{"compound": "La3TeI7", "space_group": "P3m1", "method": "HSE06", "calculated band gap Eg [eV]": 3.07}